Calculated properties

transition-state theory on HSE06-D3(BJ)//r²SCAN+rVV10 run on amorphous SiO2 with 4.1 OH/nm², (cyclopentadienyl)tris(dimethylamido)hafnium adsorbed on a full inhibitor layer of 2,2,6,6-tetramethyl-3,5-heptanedione (enol) (bound by Hthd + OH* → C11H19O2* + H2O; 1.4 per nm²), less one molecule per cell,, 1.45 nm² cell, gas at 10 Pa (remark: not checked against measurements; one patch of a glass that a learned potential made; the slab has a lower form; with estimated vibrations) finished: log₁₀ of the equilibrium fractional surface coverage of the undissociated molecule at 250 °C, reactions excluded = -5.3